First-principles data

| Formula | System | Functional | Remark | Result | experiment |
|---|---|---|---|---|---|
| polar orthorhombic (Pca21) Hf0.5Zr0.5O2 with Ni on 9.38% of the cation sites and compensating vacancies on 4.69% of the O sites | stress-free, one quasi-random Zr15Hf14Ni3O61 cell, lowest unconstrained path found for polarization reversal in 32 formula units | HSE06 on r2SCAN+rVV10 geometries | - | calculated energy band gap (at the transition state) 4.30 eV | - |
| gamma-CuBr | - | rev-vdW-DF2 | on a k-mesh that can miss the band edges | calculated energy band gap 0.42 eV | band gap 3.0 eV (approximate) |